monoclinic RhLa4Te3 (space group P2/c) by r²SCAN+rVV10 → enthalpy of formation -1.54 eV/atom
orthorhombic TaHfB3 (space group Cmcm), (010) facet by r2SCAN meta-GGA → work function 4.16 eV
tetragonal PbLi2GeO4 (space group I-42m), (101) facet by r²SCAN+rVV10 → IP 4.93 eV
orthorhombic OsLuB2 (space group Pnma), (100) facet by r2SCAN meta-GGA → work function 3.03 eV
monoclinic CoSc5 (space group C2/m) by r2SCAN meta-GGA → atomic volume 21.9 Å3/atom
orthorhombic IrAlO4 (space group Cmmm) by r2SCAN meta-GGA → incompressibility 250 GPa
Hf6Rh7Ga16 (space group Fm-3m) by r2SCAN meta-GGA → crystallographic density Dx 10.51 g/cm3, energy above the lowest-energy combination of other phases 46 meV per atom, cohesion energy 4.85 eV/atom, density of states at the Fermi level 0.47 per eV per atom
TiFe (space group Pm-3m), dilute Be solute by r2SCAN meta-GGA → Fe-site substitutional solution enthalpy of Be -0.23 eV, ΔH_sol(Be on Fe site) at saturation 0.15 eV, volume change per Be atom substituting for Fe 0.2 Å^3, Be_Fe–vacancy binding energy -0.08 eV
tetragonal In2Sc4N (space group I4/mmm) by r²SCAN+rVV10 → elongation of the Wulff shape 1, ECS flatness 1.792, percentage of total facet area from the dominant form in the equilibrium morphology 45 %, area-averaged γ of the equilibrium crystal shape (ECS) 1.23 J/m^2, energy of formation of a 5 nm nanocrystal -0.735 eV/atom, degree of sphericity of the equilibrium crystal habit 0.87
rhombohedral GaCo8Hf3 (space group R-3m), (0001) facet by r2SCAN meta-GGA → surface energy per unit area 2.18 J/m^2
orthorhombic K2AsP2 (space group Fmmm) by optB86b-vdW → enthalpy of formation -0.46 eV/atom
tetragonal VFeSbO6 (space group P42nm) by r²SCAN+U → volumetric swelling on lithium uptake 12.9 %, average Li intercalation voltage 2.31 V, energy above competing phases after full Li insertion 77 meV per atom, average binding energy per Li atom in the voids 2.31 eV
rhombohedral Zr5Sc3N8 (space group R-3m), compare: mixture by RPBE → GGA-RPBE atomic volume 12.08 Å3/atom, energy of formation E_f at the RPBE level -1.643 eV/atom
tetragonal Ag2Pd5Mg (space group I4/mmm), (116) facet by r2SCAN meta-GGA → work function 4.62 eV
orthorhombic ordered GeTe0.75S0.25 (space group Pmn21) by HSE06 hybrid DFT → calculated lowest direct bandgap 1.06 eV, bandgap calculated with spin–orbit coupling (SOC) 0.79 eV, crystallographic density Dx 5.51 g/cm3, energy above the lowest-energy combination of other phases 88 meV per atom
monoclinic Ir2BaSi2 (space group P21/c) by r2SCAN meta-GGA → incompressibility 129 GPa
rhombohedral Sc3BiTe2 (space group R-3m) by r2SCAN meta-GGA → area-averaged γ of the equilibrium crystal shape (ECS) 0.656 J/m^2, percentage of total facet area from the dominant form in the equilibrium morphology 52 %, ECS flatness 1, elongation of the Wulff shape 1.19, degree of sphericity of the equilibrium crystal habit 0.91, energy of formation of a 5 nm nanocrystal -1.042 eV/atom
CuPdS2 (space group C2/m), (201) surface by r2SCAN meta-GGA → surface energy per unit area 0.29 J/m^2
Hf2Ir (space group Fd-3m), (331) surface by r2SCAN meta-GGA → surface energy per unit area 2.06 J/m^2
Bi3Ta12SbO36 (space group Cm) by r²SCANh → magnetic moment 0.00 μB per atom
rock-salt barium oxide by r2SCAN meta-GGA → energy of the self-trapped hole level above the valence band maximum 1.07 eV, hole self-trapping energy 0.15 eV
K2SiS3 (space group C2/m) by HSE06 hybrid DFT → calculated lowest direct bandgap 3.90 eV, crystallographic density Dx 2.00 g/cm3, energy above the lowest-energy combination of other phases -31 meV per atom
triclinic Ru9CoMn3 (space group P1) by r2SCAN meta-GGA → E_form of the lowest-energy stoichiometric antisite pair -0.17 eV
cubic Al2IrOs (space group Fm-3m), (311) facet by r2SCAN meta-GGA → work function 4.59 eV
triclinic Zn4Cu7Si (space group P-1), H_i defect by r2SCAN meta-GGA → binding energy Eb of one inserted H atom -0.80 eV, lattice volume expansion due to a single hydrogen interstitial 3.4 Å^3, net spin moment change of the simulation cell after inserting one hydrogen atom 0.00 μB
1T-molybdenum disulfide by rev-vdW-DF2 → calculated band gap Eg 0.00 eV
RuRh16Pt7 (space group Cm), (11-2) surface by r2SCAN meta-GGA → surface energy per unit area 2.47 J/m^2
monoclinic ZnMg2Se2S (space group P21) by HSE06 hybrid DFT → calculated band gap Eg 3.57 eV
La4Cu3Si (space group Pmm2) by r2SCAN meta-GGA → largest atom-resolved magnetic moment 0.17 μB, μ_0M_s 0.00 T, abs(P(EF)) 0.00 %, min(E_non-FM) − EFM -5 meV per magnetic atom
monoclinic GaBeCuSe3 (space group Cc) by r2SCAN meta-GGA → magnetic moment 0.00 μB per atom
tetragonal LuBa2O4 (space group I4/mmm) by r2SCAN meta-GGA → magnetic moment 0.14 μB per atom
YRhO3 (space group Pnma) by r2SCAN meta-GGA → crystallographic density Dx 6.99 g/cm3, energy above the lowest-energy combination of other phases -45 meV per atom, cohesion energy 6.06 eV/atom